| Formula | Symmetry | System | Theory | Atomic volume [Å^3/atom] |
|---|---|---|---|---|
| Ta-W-Pt compound Ta3W2Pt5 | P4/mmm | -1.5% biaxial strain in the (001) plane | GGA-PBE | 15.7 |
| gold copper iodide (AuCu5I6) | P3m1 | -2% biaxial strain in the (11-20) plane | GGA-PBEsol | 27.2 |
| Hf3SiO8 | C2/m | - | PET-OMat-S (machine-learned potential) | 11.4 |
| Ru-Co-Al compound RuCoAl2 | Fm-3m | -1.6% uniaxial strain along [111] | GGA-PBEsol | 12.2 |